{"compound": "ordered Sn0.625Si0.375", "space_group": "#156", "method": "DFT (PBE)", "N(E) within ~0.4 eV of E_F [states/eV per atom]": 0.130}
{"compound": "MnFe2Pt4Ni5", "space_group": "Pmm2", "system": "+3% uniaxial strain along [100], other dimensions held", "method": "DFT (PBEsol)", "N(E) within ~0.4 eV of E_F [states/eV per atom]": 0.874, "degree of spin polarisation around E_F [%]": -33.57, "maximum site-projected spin moment [μ_B]": 3.526, "energy difference ΔE with respect to the unstrained lattice [meV per atom]": 10.43, "uniaxial normal stress (compression negative) [GPa]": 8.788}
{"compound": "magnetite (Fe3O4)", "space_group": "Fd-3m", "system": "-1.2% uniaxial strain along [111]", "observed": "unstrained Fe3O4 (Fd-3m): ordered moment 3.82 μB (for Fe, A site, polarized neutron diffraction)", "method": "DFT (PBE)", "remark": "not the ground state; doubtful: the cells may be in different spin or electronic states, so their differences needn't come from the stated change", "N(E) within ~0.4 eV of E_F [states/eV per atom]": 0.912, "degree of spin polarisation around E_F [%]": -46.71, "maximum site-projected spin moment [μ_B]": 3.833, "energy difference ΔE with respect to the unstrained lattice [meV per atom]": -22.35, "uniaxial normal stress (compression negative) [GPa]": -0.439}
{"compound": "Zn2Cd3Sn3O8", "space_group": "P4mm", "system": "at 1 GPa", "method": "PBE+D3(BJ)", "N(E) within ~0.4 eV of E_F [states/eV per atom]": 0.203}
{"compound": "Chevrel-phase Mo6NaSe8", "system": "(0001) plane strained biaxially by +2.4%", "method": "DFT (PBEsol)", "N(E) within ~0.4 eV of E_F [states/eV per atom]": 0.561, "energy difference ΔE with respect to the unstrained lattice [meV per atom]": 5.670, "mean in-plane stress (negative in compression) [GPa]": 1.868}
{"compound": "AsCsFe2Si", "space_group": "#107", "system": "antiferromagnetic order between adjacent (001) planes", "method": "optB88-vdW", "N(E) within ~0.4 eV of E_F [states/eV per atom]": 0.801, "maximum site-projected spin moment [μ_B]": 1.330}
{"compound": "Mn2ZnCuIn8", "space_group": "P422", "method": "PW91", "N(E) within ~0.4 eV of E_F [states/eV per atom]": 0.540, "degree of spin polarisation around E_F [%]": -1.90, "maximum site-projected spin moment [μ_B]": 3.498}
{"compound": "Hf2TiN3", "space_group": "C2/m", "system": "-3% uniaxial strain along [001]", "method": "DFT-LDA", "N(E) within ~0.4 eV of E_F [states/eV per atom]": 0.334}
{"compound": "AsGaInSb", "space_group": "#8", "method": "r2SCAN meta-GGA", "N(E) within ~0.4 eV of E_F [states/eV per atom]": 0.057}
{"compound": "Cr3P", "space_group": "#82", "system": "(001) in-plane biaxial strain of +1.5%, no out-of-plane cell relaxation", "method": "DFT (PBE)", "remark": "doubtful: the average over energy may be far from the value at the Fermi level itself, and can even change the other way", "N(E) within ~0.4 eV of E_F [states/eV per atom]": 1.031}
{"compound": "CdCoO2", "space_group": "#47", "system": "in the unit cell of CdMnO2", "method": "DFT (PBE)", "N(E) within ~0.4 eV of E_F [states/eV per atom]": 0.695, "maximum site-projected spin moment [μ_B]": 2.494}
{"compound": "NbS8Ti2V", "space_group": "#47", "method": "DFT (PBE)", "N(E) within ~0.4 eV of E_F [states/eV per atom]": 0.480, "degree of spin polarisation around E_F [%]": 23.22, "maximum site-projected spin moment [μ_B]": 0.653}